## SiH$_3$(NiPr$_2$) on the 2×1 Ge(100) surface, each dimer half OH- and half H-terminated, with the OH ends all on one side of the row, coverage 0.78 per nm², reacted: split into SiC6H17NO (with OH from the surface, unbound) and H (on Ge), 1 Si-H bond opened
r2SCAN+rVV10 results
remark: not checked against measurements; other products may be lower
energy of reactive adsorption from the gas phase, negative for exothermic adsorption: -1.57 eV